Simulation summary

[r2SCAN + spin-orbit coupling] Na6Br5Cl (C2/m): r2SCAN gap with the coupling = 4.97 eV
[r2SCAN + spin-orbit coupling] NbKOBr2Cl2 (C2, No. 5): r2SCAN gap with the coupling = 2.16 eV
[r2SCAN + spin-orbit coupling] CaAg2SiTe4 (I-42m): r2SCAN gap with the coupling = 1.47 eV
[r2SCAN + spin-orbit coupling] Bi5Ba8F (I-4, No. 82): r2SCAN gap with the coupling = 0.33 eV
[r2SCAN + spin-orbit coupling] Nb3O2Cl5 (Pnnm, No. 58): r2SCAN gap with the coupling = 1.08 eV
[r2SCAN + spin-orbit coupling] C10H14B2CdCl4N2O4 (P-1, No. 2): r2SCAN gap with the coupling = 2.64 eV
[r2SCAN + spin-orbit coupling] RbCsB2Cl8 (P-3, No. 147): r2SCAN gap with the coupling = 6.55 eV
[r2SCAN + spin-orbit coupling] Sr5Ba2B4S13 (C2/c, No. 15): r2SCAN gap with the coupling = 2.86 eV
[r2SCAN + spin-orbit coupling] C22H28N2O6 (P-1, No. 2): r2SCAN gap with the coupling = 2.28 eV
[r2SCAN + spin-orbit coupling] AuZnF5 (P-1, No. 2): r2SCAN gap with the coupling = 2.17 eV
[r2SCAN + spin-orbit coupling] C2H6BF4N5 (P-1, No. 2): r2SCAN gap with the coupling = 4.72 eV
[r2SCAN + spin-orbit coupling] NaRbTeBr6 (P312, No. 149): r2SCAN gap with the coupling = 2.47 eV
[r2SCAN + spin-orbit coupling] Zn2SrAs2 (P-3m1, No. 164): r2SCAN gap with the coupling = 0.63 eV
[r2SCAN + spin-orbit coupling] NaSbBr4 (C2/c, No. 15): r2SCAN gap with the coupling = 2.84 eV
[r2SCAN + spin-orbit coupling] C18H16Ge (C2/c, No. 15): r2SCAN gap with the coupling = 3.72 eV
[r2SCAN + spin-orbit coupling] SnKP (P63mc, No. 186): r2SCAN gap with the coupling = 1.16 eV
[r2SCAN + spin-orbit coupling] C12H21ClN2O (P-1, No. 2): r2SCAN gap with the coupling = 4.16 eV
[r2SCAN + spin-orbit coupling] PbK2RbCl5 (Immm, No. 71): r2SCAN gap with the coupling = 2.84 eV
[r2SCAN + spin-orbit coupling] C11H11FN2OS (P-1, No. 2): r2SCAN gap with the coupling = 3.24 eV
[r2SCAN + spin-orbit coupling] Rh3TlNa4O8 (R-3m, No. 166): r2SCAN gap with the coupling = 1.63 eV
[r2SCAN + spin-orbit coupling] In2Tl3Br5 (C2/m, No. 12): r2SCAN gap with the coupling = 1.63 eV
[r2SCAN + spin-orbit coupling] C9H25NOPbSi2 (P-1, No. 2): r2SCAN gap with the coupling = 3.46 eV
[r2SCAN + spin-orbit coupling] C8H6ClNO3 (P43): r2SCAN gap with the coupling = 4.05 eV
[r2SCAN + spin-orbit coupling] HgCs2O2 (I4/mmm, No. 139): r2SCAN gap with the coupling = 2.51 eV
[r2SCAN + spin-orbit coupling] PtCeSr2O6 (P21/c, No. 14): r2SCAN gap with the coupling = 1.45 eV
[r2SCAN + spin-orbit coupling] RhFrF4 (C2/c, No. 15): r2SCAN gap with the coupling = 0.81 eV
[r2SCAN + spin-orbit coupling] XeF4 (P21/c, No. 14): r2SCAN gap with the coupling = 3.45 eV
[r2SCAN + spin-orbit coupling] BaYAgS3 (Cmcm): r2SCAN gap with the coupling = 1.98 eV
[r2SCAN + spin-orbit coupling] Na3Y2AcS6 (C2/m): r2SCAN gap with the coupling = 2.88 eV
[r2SCAN + spin-orbit coupling] Zr2Y2O7 (P21, No. 4): r2SCAN gap with the coupling = 4.74 eV
[r2SCAN + spin-orbit coupling] Ga2Te2S (Cc): r2SCAN gap with the coupling = 1.62 eV
[r2SCAN + spin-orbit coupling] AsI3 (R-3, No. 148): r2SCAN gap with the coupling = 2.01 eV; vs measured: band gap = 2.08 eV (293 K, indirect, optical absorption)